First-principles data

YAu [Cmcm], (100) surface, 9.2 Å film by r²SCAN+SOC → density of states within about 0.2 eV of the Fermi energy 0.655 states/eV per atom
Cu3Ge [P63/mmc], (0001) surface, 12.5 Å film by r²SCAN → density of states within about 0.2 eV of the Fermi energy 0.285 states/eV per atom
Ni4Cu [I4/m], (110) surface, 7.8 Å film by vdW-DF-cx → density of states within about 0.2 eV of the Fermi energy 1.700 states/eV per atom, spin polarization near the Fermi level -77.60 %, highest spin magnetic moment among all atomic sites 0.654 μ_B
tetragonal SnIn2Rh2 [P4/mbm, no. 127] by v2-sregTM → density of states within about 0.2 eV of the Fermi energy 0.457 states/eV per atom
(010) orthorhombic In3AsS2 surface [Immm, no. 71], 11.1 Å thin film by TASK (remark: doubtful) → density of states within about 0.2 eV of the Fermi energy 0.162 states/eV per atom
MgSc3Au2 [P4/mmm], (101) surface, 13.0 Å film by optB88-vdW → density of states within about 0.2 eV of the Fermi energy 1.003 states/eV per atom
(110) cubic InNiRuZr surface [F-43m, no. 216], 4.5 Å thin film by HSE12s → density of states within about 0.2 eV of the Fermi energy 0.523 states/eV per atom
monoclinic Co4FeGe [C2/m, no. 12] by HSE → density of states within about 0.2 eV of the Fermi energy 0.266 states/eV per atom, spin polarization near the Fermi level -16.67 %, highest spin magnetic moment among all atomic sites 3.175 μ_B
rhombohedral Cu2Ni2Ru [R-3m, no. 166] by optB86b-vdW → density of states within about 0.2 eV of the Fermi energy 0.859 states/eV per atom
BaBi3 [Pm-3m], (311) surface, 7.6 Å film by r²SCAN (remark: doubtful) → density of states within about 0.2 eV of the Fermi energy 0.504 states/eV per atom
ThCr2Si2-type Ru2BaAs2 by GGA-PBEsol → density of states within about 0.2 eV of the Fermi energy 0.345 states/eV per atom
hexagonal Co2Mn2SiGe [P-6m2, no. 187] by r²SCAN → density of states within about 0.2 eV of the Fermi energy 0.654 states/eV per atom, spin polarization near the Fermi level -17.33 %, highest spin magnetic moment among all atomic sites 3.123 μ_B
rhombohedral Pd4W [R-3m, no. 166] by r²SCAN → density of states within about 0.2 eV of the Fermi energy 1.087 states/eV per atom
(100) tetragonal Cu2AuMg surface [I4/mmm, no. 139], 7.7 Å thin film by r²SCAN (remark: doubtful) → density of states within about 0.2 eV of the Fermi energy 0.304 states/eV per atom
(11-20) trigonal WCrCN surface [P3m1, no. 156], 8.4 Å thin film by HSE → density of states within about 0.2 eV of the Fermi energy 0.160 states/eV per atom
(10-11) trigonal Al2ScSi2 surface [P-3m1, no. 164], 9.3 Å thin film by r²SCAN → density of states within about 0.2 eV of the Fermi energy 0.355 states/eV per atom
(110) tetragonal Ir5VNb4 surface [P4/mmm, no. 123], 6.0 Å thin film by r²SCAN → density of states within about 0.2 eV of the Fermi energy 0.925 states/eV per atom
(110) tetragonal Ga5Co4Mn surface [P4/mmm, no. 123], 7.9 Å thin film by GGA-PBEsol → density of states within about 0.2 eV of the Fermi energy 0.810 states/eV per atom, spin polarization near the Fermi level -3.51 %, highest spin magnetic moment among all atomic sites 3.114 μ_B
(110) orthorhombic SnCo2Zr2 surface [Cmmm, no. 65], 3.7 Å thin film by LDA (remark: doubtful) → density of states within about 0.2 eV of the Fermi energy 1.048 states/eV per atom
(10-10) trigonal Al5Ag surface [P-3m1, no. 164], 12.4 Å thin film by r²SCAN → density of states within about 0.2 eV of the Fermi energy 0.356 states/eV per atom
(010) monoclinic OsLi3O4 surface [C2/m, no. 12], 4.3 Å thin film by N12 (remark: not the ground state) → density of states within about 0.2 eV of the Fermi energy 0.305 states/eV per atom, spin polarization near the Fermi level 92.75 %, highest spin magnetic moment among all atomic sites 1.372 μ_B
(100) monoclinic Ir3Y surface [C2/m, no. 12], 4.3 Å thin film by r²SCAN → density of states within about 0.2 eV of the Fermi energy 1.045 states/eV per atom
Pd7Al3 [C2/m], (110) surface, 7.7 Å film by r²SCAN+D3(BJ) → density of states within about 0.2 eV of the Fermi energy 0.320 states/eV per atom
(100) tetragonal AlTaY surface [P4/nmm, no. 129], 4.1 Å thin film by r²SCAN+SOC → density of states within about 0.2 eV of the Fermi energy 0.870 states/eV per atom